First-principles data

Crystal  Case  Theory  Remark  net Mo deposition per ALD cycle at 100 °C [atoms/nm²]
thermal atomic layer deposition of Mo on Mo(110) from Mo(C6H6)2 and H2, with Mo(C6H6)2 dosed first  doses: 10 Pa for 2 s then 100 Pa for 10 s, with 5 s purges  a mean-field microkinetic model on r2SCAN+rVV10//rev-vdW-DF2 (worse than guessing on published processes)  this model missed its lab check; the model has no sink for the precursor's carbon, so any that stays limits growth; self-limited growth, with solid Mo2C favoured  2.2